crystal, space group, method, theoretical lowest direct band-to-band transition energy minus band gap in DD-RSH-CAM [eV]
LiBeSb (lithium beryllium antimonide), "Pnma, orthorhombic", DD-RSH-CAM with spin-orbit coupling, 0.43
YGaGeO5, "Pbam, orthorhombic", DD-RSH-CAM with spin-orbit coupling, 0.04
LiCu3S2 (lithium copper sulfide), "P-4m2, tetragonal", DD-RSH-CAM with spin-orbit coupling, 0.00
CsGaSe2-mC16, -, DD-RSH-CAM with spin-orbit coupling, 0.03
Zn2SeBr2, "P-4m2, tetragonal", DD-RSH-CAM with spin-orbit coupling, 0.00
Ruddlesden-Popper Ba2PbO4, "I4/mmm, tetragonal", DD-RSH-CAM with spin-orbit coupling, 0.79
GaPN2, "Pc, monoclinic", DD-RSH-CAM with spin-orbit coupling, 0.59
MoO3·H2O, P21, DD-RSH-CAM with spin-orbit coupling, 0.02